the gas-phase dissociative electron attachment e⁻ + Ir(SiH3) → Ir⁻ + SiH3 / CCSD(T)//ωB97X-D3(BJ) (remark: not checked against measurements) / thermochemical threshold E_th(0 K): 1.43 eV
reaction Ir(acac)(CO)2* + H* → Ir(CO)2* + Hacac* on Ir(111), Hacac: acetylacetone (enol), acac: acetylacetonate / harmonic transition-state theory on RPBE//rev-vdW-DF2 (remark: the saddle is only one stage's, and another may be higher; DFT didn't follow the whole path; the saddle is mainly another motion than the bond's breaking) / 200 °C forward rate constant per site at unit coverages, log10(k/s⁻¹): -7.5 / 300 °C forward rate constant per site at unit coverages, log10(k/s⁻¹): -4.0 / 400 °C forward rate constant per site at unit coverages, log10(k/s⁻¹): -1.5 / log10 of the reverse rate constant in s⁻¹ at 300 °C, per site at unit coverages: 2.5
CH₃CHC(C)O adsorbed on the Mo (321) facet / RPBE//rev-vdW-DF2 (remark: the same calculation in rev-vdW-DF2 missed its lab check) / energy of formation from CH₄(g), H₂O(g) and H₂(g): 3.92 eV
amorphous HfO2 with 6.7 OH per nm², (cyclopentadienyl)tris(dimethylamido)hafnium adsorbed on a full inhibitor layer of acetylacetone (enol) (bound by Hacac + OH* → C5H7O2* + H2O; 3.3 per nm²), less one molecule per cell,, 1.19 nm² cell / r2SCAN+rVV10 (remark: one patch of a glass that a learned potential made) / closest H···H contact between the adsorbed molecule and the inhibitor layer: 2.11 angstrom / vertical distance of the precursor's Hf above the undisturbed layer's highest heavy atom: 2.2 angstrom / net molecular charge in the adsorbed state (Bader partitioning): 0.00 e
Al7BN8 in Cm, As on Al's site, an ordered alloy, on the 4b site with 4 N neighbours at a mean 1.90 Å / r2SCAN with HSE06 band edges (remark: the host's gap may be too narrow) / (2+/0) level relative to the valence band maximum: 3.17 eV / (2+/0) level's depth below the conduction band minimum: 1.92 eV / (0/2-) level relative to the valence band maximum: 4.30 eV / (0/2-) level's depth below the conduction band minimum: 0.78 eV
one Pt atom on suspended graphene with a H-saturated double vacancy, each of its 4 edge atoms bearing one H, where it lands, in a periodic sheet of 74 atoms / r2SCAN+rVV10 / adatom-side work function: 4.23 eV
wurtzite ZnO in P6₃mc, Cᵢ / DFT (r2SCAN) / Bader charge of the C atom in charge state +4: 2.28 e / Bader charge of the C atom in charge state +2: 1.25 e / Bader charge of the C atom in charge state +1: 0.56 e
a regular Si-O bond near the interface of monoclinic HfO2(001) on amorphous SiO2, 0.6 Å into the amorphous SiO2 from interface 1, total charge 0, reaction: Si-O + H2 → Si-H + H-O / HISS (remark: one path at one site in one model; the bonds that change differ from those named; may include a change elsewhere in the stack; more than one step, with one saddle converged; not checked against measurements) / apparent activation energy relative to the separated neutral site and gas-phase H₂: 2.37 eV
V_O near the a-Al₂O₃/a-InGaZn₄O₇ interface, 2.6 Å into the amorphous InGaZn4O7 from interface 2, at a site bonded to 3 In / HISS (remark: one site in one model; a metastable level in HSE06; the glass itself may hold the carrier; not converged with the cell's size; a lower structure may be missing; the same calculation in HSE06 missed its lab check) / (+2/+1) charge transition level above the VBM of amorphous InGaZn₄O₇: 3.12 eV
anation of aqueous [CuF₂(H₂O)₄] by F⁻ to give [CuF₃(H₂O)₃]⁻ and H₂O / ωB97M-V/SMD//B3LYP-D4 with 12 explicit outer waters (remark: this method missed its lab check; the method's mean absolute error on like measurements is 1.8 log units; a structure keeps a stray imaginary mode) / log10 of the association constant at 25 °C: -1.0 / standard Gibbs free energy of reaction at 25 °C: 5.7 kJ mol⁻¹
α-cristobalite SiO₂(101) slab bearing 4.9 single silanols (≡Si-OH) per square nanometer of surface, band of the O-H stretch of weakly hydrogen-bonded OH bonded to Si (one mode per cell) at the reacting site after the step O-H* + SiMe2(NMe2)2 → O-SiMe(NMe2)2* + CH4, 1.6 nm² cell / DFT (PBEsol) (remark: not checked against measurements; the product may have lower forms) / IR intensity per cell with the field normal to the surface: 6.8 km/mol
wurtzite AlN with Cr on 8.33% of the cation sites, stress-free, one quasi-random Al44Cr4N48 cell, uniform polarization reversal through the layered hexagonal structure / DFT (LDA) (remark: not checked against measurements; an electronic state is unsure) / switching barrier E_b: 135.8 meV per formula unit / ΔE between final and initial polarization states, E_final − E_initial, with dopants kept on their original sites: -0.5 meV per formula unit
interstitial F atom at the TiN(111)/Al₃Sc(111) coincidence interface with Ti termination on the TiN side, one solute atom per 0.87 nm², matched at 1:4 surface cells, rotated by 0°, TiN strained by -3.4% and -3.4% / DFT (PBEsol) (remark: not checked against measurements; an idealized interface, with no sites tried inside the TiN) / ground-state-site segregation energy from an interstitial site in bulk Al₃Sc (negative if energetically favourable): -0.56 eV
N vacancy near the interface of a SiO₂ layer on top of Si₃N₄, 0.7 Å into the amorphous Si3N4 from interface 1, at a site bonded to 3 Si / DFT (r2SCAN) (remark: one site in one model; the defect moves or rebonds away from this site; the same calculation in HSE06 missed its lab check) / effective correlation energy U (negative for negative-U behavior), charge state 0: -0.46 eV
dissociation of adsorbed SiI₃ into SiI₂* and I* on Si-terminated CoSi₂(111) / harmonic transition-state theory on RPBE//rev-vdW-DF2 / lg(k_fwd/s⁻¹) at 200 °C: 11.3 / lg(k_fwd/s⁻¹) at 300 °C: 11.4 / lg(k_fwd/s⁻¹) at 400 °C: 11.6 / log10 of the reverse rate constant in s⁻¹ at 300 °C, per site at unit coverages: 7.8
neutral Si–N bond hydrolysis in Si(NH₂)₃–NHBH₂ (SiBN cluster model) in water, 3 further explicit waters, in pure water, associative path / LC-ωPBE-D3(BJ)/SMD//B3LYP-D4 (remark: this method missed its lab check) / complexation free energy at 25 °C (reactant complex minus separated reactants): 10.8 kJ mol⁻¹ / Gibbs energy of activation Δ‡G for TS1 measured from the isolated reactants (formation of the Si-O bond, 25 °C): 75.1 kJ mol⁻¹ / relative Gibbs energy of intermediate 1 (adduct, 25 °C, separated reactants = 0): -13.7 kJ mol⁻¹ / Gibbs free energy ΔG at 25 °C of the second transition state, in which the Si–O bond forms and hydrogen is transferred, referenced to infinitely separated reactants: 67.2 kJ mol⁻¹ / relative free energy at 25 °C of the adduct formed as the second intermediate, with the sum of the isolated reactants set to zero: -13.7 kJ mol⁻¹ / ΔG(TS3, Si–N cleavage + H transfer) vs. separated reactants at 25 °C: 70.1 kJ mol⁻¹